| Compound | System | Method | in-plane transverse strain [%] |
|---|---|---|---|
| ReWS3Se | two-dimensional crystal, -1.5% uniaxial strain in its plane, at right angles to a shortest lattice vector | PBE | 0.446 |
| BiNbSe4 | sheet, -1.5% uniaxial strain in its plane, at right angles to a shortest lattice vector | LDA | 0.762 |
| W3NbS8 | two-dimensional crystal, -1.2% uniaxial strain along a shortest lattice vector | PBEsol | 0.273 |
| TiSSe | two-dimensional crystal, +2.4% uniaxial strain in its plane, at right angles to a shortest lattice vector | PBEsol | -0.522 |
| HgCdBr4 | two-dimensional crystal, +3.2% uniaxial strain in its plane, at right angles to a shortest lattice vector | PBE | -1.313 |
| ZrHfS4 | two-dimensional crystal, +2.4% uniaxial strain along a shortest lattice vector | PBEsol | -0.462 |
| TaAlSe2Te2 | two-dimensional crystal, +3% uniaxial strain along a shortest lattice vector | PBEsol | -0.976 |
| Ga4Te2SeS | two-dimensional crystal, -2% uniaxial strain along a shortest lattice vector | PBEsol | 0.462 |
| MoWSe3Te | two-dimensional crystal, -0.75% uniaxial strain in its plane, at right angles to a shortest lattice vector | PBE | 0.151 |
| Mo2SeS3 | two-dimensional crystal, -2.4% uniaxial strain along a shortest lattice vector | PBEsol | 0.523 |
| SnVS4 | two-dimensional crystal, +2% uniaxial strain in its plane, at right angles to a shortest lattice vector | PBEsol | -0.598 |
| SbVSe4 | two-dimensional crystal, +0.8% uniaxial strain in its plane, at right angles to a shortest lattice vector | PBEsol | -0.504 |